triclinic Ag2As6SiSn3 (#1) by SG4 (remark: doubtful: it includes the strain energy of another functional's geometry) => alloy formation enthalpy from the Cc parent compounds AgSn2As3 and AgSi2As3 5.408 meV/atom
triclinic Ag2As6Si3Sn (#1) by hybrid DFT (HSE06) (remark: doubtful: it includes the strain energy of another functional's geometry) => alloy formation enthalpy from the Cc parent compounds AgSn2As3 and AgSi2As3 13.18 meV/atom
triclinic AgAs3SiSn (#1) by hybrid DFT (HSE06) (remark: doubtful: it includes the strain energy of another functional's geometry) => alloy formation enthalpy from the Cc parent compounds AgSn2As3 and AgSi2As3 2.587 meV/atom